[hybrid DFT (HSE06)] LaBiTe (Pnma, no. 62), (100) slab, 12.0 Å film: vacuum work function = 4.36 eV
[DFT (PBEsol)] YZr3C2S2 (P3m1), (11-20) surface, 8.6 Å film: vacuum work function = 3.13 eV
[hybrid DFT (HSE06)] Mn2VS4 (C2/m), (001) surface, 10.4 Å film: vacuum work function = 5.47 eV
[DFT (PBEsol)] Fe6Co2N (I4/mmm, no. 139), (101) slab, 16.5 Å film: vacuum work function = 4.92 eV
[DFT (PBEsol)] Ba6Mg2In (Fmmm, no. 69), (001) slab, 9.1 Å film: vacuum work function = 2.62 eV
[SOGGA] Zr4N5, (100) film, about 11 Å thick, with C for the outermost N: vacuum work function = 3.06 eV
[DFT (r2SCAN)] Y4C2Te (R-3m, no. 166), (11-20) slab, 3.7 Å film: vacuum work function = 2.32 eV
[r2SCAN+SOC] Hf4GeC2Bi (P-6m2, no. 187), (11-20) slab, 8.3 Å film: vacuum work function = 3.85 eV
[DFT (PBEsol)] Ag2AuIn (P3m1, no. 156), (11-20) slab, 9.0 Å film: vacuum work function = 4.33 eV
[DFT (r2SCAN)] IrCo2Ga (F-43m), (110) surface, 4.1 Å film: vacuum work function = 4.76 eV
[DFT (PBEsol)] Mg4Ag5Sn (P4/mmm, no. 123), (110) slab, 7.2 Å film: vacuum work function = 4.08 eV
[HSEsol] Sc4Ni5Zn (P4/mmm, no. 123), (110) slab, 4.4 Å film: vacuum work function = 3.52 eV
[DFT (r2SCAN)] Rh2PdZn3 (P4/mmm, no. 123), (110) slab, 8.4 Å film: vacuum work function = 4.75 eV
[vdW-DF-cx] MgHfNiZn (F-43m, no. 216), (110) slab, 8.9 Å film: vacuum work function = 3.60 eV
[hybrid DFT (HSE06)] WIr2Al (P4/mmm), (110) surface, 6.0 Å film: vacuum work function = 4.91 eV
[r2SCAN+rVV10] CaGaAl2 (Pnma), (001) surface, 11.3 Å film: vacuum work function = 3.80 eV
[DFT (r2SCAN)] Ta5Ru (C2/m), (100) surface, 4.8 Å film: vacuum work function = 3.64 eV
[r2SCAN+SOC] ZrTiSb2 (P21, no. 4), (001) slab, 11.0 Å film: vacuum work function = 3.94 eV
[r2SCAN+rVV10] NbRu2NiAl2 (Amm2), (010) surface, 4.2 Å film: vacuum work function = 4.69 eV
[DFT (PBEsol)] ZrTaCSn (P-3m1), (11-20) surface, 8.2 Å film: vacuum work function = 3.78 eV
[rVV10] NbFeSe2 (P21/c), sheet, 2 layers: vacuum work function = 4.75 eV
[PBEsol+D3] purple plague (AuAl2) (Fm-3m), (311) surface, 9.1 Å film: vacuum work function = 4.55 eV
[HISS] Nb3Pd2 (I4/mmm, no. 139), (101) slab, 5.5 Å film: vacuum work function = 4.26 eV
[PBEsol+SOC] CrIr (P4/mmm), (110) surface, 5.6 Å film (remark: doubtful): vacuum work function = 5.06 eV